r2SCAN+rVV10 gives a surface Hf atom (bonded to 4 O and 2 F, and to S of the adsorbate; 1.0 Å below the adsorbate-free surface's top heavy atom) beside intact adsorbed H2S on fluorinated monoclinic HfO2(001), with 7.6 bridging F per nm² (coverage 0.95 per nm²) (remark: one of several forms of this termination; the surface is metastable, as it has a lower form) a smallest bond length d(Hf–O) of 1.94 Å, a longest Hf–O bond of 2.24 Å, a smallest bond length d(Hf–F) of 2.10 Å, a longest Hf–F bond of 2.17 Å and a hafnium–sulfur bond distance to the adsorbate of 2.79 Å.